orthorhombic Mn₂OsSi (Pmmm, no. 47) (+2.4% biaxial strain in the (100) plane) was studied in GGA-PBEsol (remark: doubtful), where its longest Os bond length in the first coordination shell equals 2.536 angstrom and its lattice strain perpendicular to the (100) planes equals -1.965 %.